DFT results

r²SCAN gives YAl2 [Fd-3m] (remark: doubtful) an average DOS within approximately ±0.4 eV of the Fermi level of 0.453 states/eV per atom.

GGA-PBE gives monoclinic Ta2NbWO6 [Cm, monoclinic] an average DOS within approximately ±0.4 eV of the Fermi level of 0.278 states/eV per atom.

SevenNet-0 (machine-learned potential) predicts that the (10-10) hexagonal AuZnGa surface [P-62m, hexagonal] (18.8 Å thick film) has a surface energy γ of 0.57 J/m^2.

PET-OMat-S (machine-learned potential) gives the (010) orthorhombic TiVSi4 surface [Amm2, orthorhombic] (5.2 Å thick film) a surface energy γ of 1.92 J/m^2.

GGA-PBEsol predicts that a neutral interstitial B atom in rhombohedral BiAs [R3m, rhombohedral] (supercell of 32 atoms) has a calculated electronic gap between occupied and empty levels of 0.000 eV.

LDA predicts that the (010) monoclinic PtNiGeSi surface [P21/m, monoclinic] (5.3 Å thick film) (remark: doubtful: the cell's symmetry or starting geometry may have kept it from a lower structure) has an average DOS within approximately ±0.2 eV of the Fermi level of 0.583 states/eV per atom.

r²SCAN gives the (001) B1 PbSe surface (12.4 Å thick film) a surface energy γ of 0.20 J/m^2.

GGA-PBEsol gives orthorhombic Mg2CdZn3O6 [Pmmm, orthorhombic] an E_form of -1.77 eV atom⁻¹.

HSE predicts that an atomically thin sheet of Bi4TeS5 has a valence band maximum below the vacuum level of 6.74 eV.

LDA predicts that a neutral vacancy on the Si sublattice (site 3 of 5) in tetragonal SnGeSi14 [P-42m, tetragonal] (supercell of 32 atoms) has an average outward displacement of the defect's nearest neighbors of -0.416 Å and a maximum change in position of a host atom of 0.440 Å.

GGA-PBEsol predicts that monoclinic CsRb3Ba4I12 [Pm, monoclinic] has an E_form of -1.89 eV atom⁻¹.

SevenNet-0 (machine-learned potential) predicts that a neutral P-on-Sb antisite defect in orthorhombic InGaPSb [Pmm2, orthorhombic] (biaxial ε∥ = -1.6%, (001) plane in the ordered lattice's basis, cell size 32 atoms, μi at pure-element values) has a ΔEf of -0.33 eV.

GGA-PBE gives a neutral vacancy on the O sublattice (site 3 of 3) in orthorhombic BaSrTi2O6 [Imm2, orthorhombic] (supercell of 30 atoms) (remark: doubtful: the moment doesn't fit the electron count, so bands are partly filled on this k-mesh) a total magnetization of the cell of 1.522 μ_B and a maximum site-projected spin moment of 0.269 μ_B.

LDA gives the (100) orthorhombic CoB surface [Pnma, orthorhombic] (10.2 Å thick film) (remark: doubtful: it includes the strain energy of another functional's geometry) a surface energy γ of 3.72 J/m^2.

PET-OMat-S (machine-learned potential) predicts that a neutral vacancy on the Ga sublattice (next to 3 As and 1 Sb) in trigonal Ga3Al3As5Sb [P3m1, trigonal] (vs. pure elements, 48 atoms/cell) has a ΔEf of 2.44 eV.

GGA-PBEsol gives the (001) orthorhombic Co2Si surface [Pnma, orthorhombic] (7.0 Å thick film) a calculated bandgap energy of 0.00 eV. When bulk Co2Si (Pnma) is measured, the band gap is 0 eV (metallic, no gap).

LDA gives MnFe [Pm-3m] a length of lattice vector a of 2.741 Å.

GGA-PBE gives Sb substituting for Si in beta-Si3N4 [P63/m, hexagonal] (1/12 substitution) a length of lattice vector a of 7.763 Å, a c of 2.986 Å, an avg. dopant–NN distance (4 neighbors) of 2.051 Å and a relative variation of the volume per atom of 4.598 %.

GGA-PBEsol gives the (010) monoclinic SnGe4Se2Te3 surface [Cm, monoclinic] (6.2 Å thick film) a valence band maximum below the vacuum level of 4.74 eV.

PET-OMAD-S+D3(BJ) (machine-learned potential) predicts that In2GaP2As [Imm2] has an E_form of -0.19 eV atom⁻¹.

GGA-PBE predicts that a neutral vacancy on the K sublattice in monoclinic KCrO2 [C2/m, monoclinic] (supercell of 32 atoms) (remark: doubtful) has a total magnetization of the cell of 0.040 μ_B and a maximum site-projected spin moment of 2.297 μ_B.

GGA-PBE gives the (010) surface of Zr4CN3 [C2/m] (8.0 Å film) (remark: doubtful: it includes the strain energy of another functional's geometry) a surface energy γ of 2.66 J/m^2.

revPBE gives alpha-MnS (remark: not the ground state) an average DOS within approximately ±0.2 eV of the Fermi level of 0.481 states/eV per atom, a mean carrier speed at the Fermi energy of 4.976 10⁵ m/s, a spin polarization around the Fermi energy of 0.47 % and a maximum site-projected spin moment of 4.117 μ_B. Experiment gives it an ordered moment of 5 μB (α, for Mn, 4.2 K).

GGA-PBE predicts that the (100) surface of CoCu [C2/m] (14.4 Å film) has a surface energy γ of 1.64 J/m^2.